| Formula | Symmetry | Method | Remark | Magnetic moment per atom [μB/atom] |
|---|---|---|---|---|
| AgSn7Ge16O48 | C2 | DFT (r2SCAN) | the magnetic order is undecided | 0.01 |